* NpCoGe (space group P-1, triclinic): r2SCAN meta-GGA DOS at EF with SOC 0.79 per eV per atom
* Zn2Ga2Bi (space group I4/mmm, tetragonal): r2SCAN meta-GGA DOS at EF with SOC 0.29 per eV per atom
* LaZnSn (space group P6_3/mmc, hexagonal): r2SCAN meta-GGA DOS at EF with SOC 0.65 per eV per atom
* Th2Os2Ge2C (space group C2/m, monoclinic): r2SCAN meta-GGA DOS at EF with SOC 0.62 per eV per atom